Calculated properties

DFT (PBEsol) gives Ir self-diffusion along the Σ9 (114)[1-10] symmetric tilt grain boundary in fcc Ir (remark: the same calculation in r2SCAN missed its lab check) a v_Ir migration energy, [11̄0] direction of 1.08 eV, a v_Ir migration energy, [221̄] direction of 1.95 eV, a self-interstitial migration barrier along [11̄0] (Ir) of 0.48 eV and a self-interstitial migration barrier along [221̄] (Ir) of 3.22 eV.